Task: estimate the r2SCAN result for the CaGd3Tb4N8(001) surface [I4/mmm].
Answer: surface formation energy 1.02 J m-2

Task: estimate the r2SCAN+rVV10 result for Rh2SnSb2 [P63/mmc].
Answer: heat of formation -0.39 eV atom⁻¹

Q: What does HSEsol give for AgMg26Se26At [F-43m]?
A: The heat of formation is -1.34 eV atom⁻¹.

Task: estimate the r2SCAN result for LaTa2Ru3 [R3m].
Answer: K_0 112 GPa

Q: What does r2SCAN give for SnGeO3 [R-3c]?
A: The magnetization M is 0.00 μ_B/atom.

Q: What does RPBE give for the (0001) surface of Mg6Ti2N [P-3m1]?
A: The E_ads(Cl) from RPBE is -1.42 eV, the energy of adsorption of OH (GGA-RPBE) is -1.21 eV and the RPBE adsorption energy difference ΔE_Cl − ΔE_OH is -0.21 eV.

Q: What does r2SCAN give for Zr3Ta2Sn3 [P63/mcm]?
A: The calculated density is 9.71 g/cc, the E_coh is 5.77 eV atom⁻¹ and the density of states at the Fermi level is 0.636 per eV per atom.

Task: estimate the r2SCAN result for Y3Pt4Al7 [C2/m].
Answer: calculated density 8.06 g/cc, E_hull (compound itself excluded from the hull) 23 meV atom⁻¹, E_coh 5.39 eV atom⁻¹ and density of states at the Fermi level 0.44 per eV per atom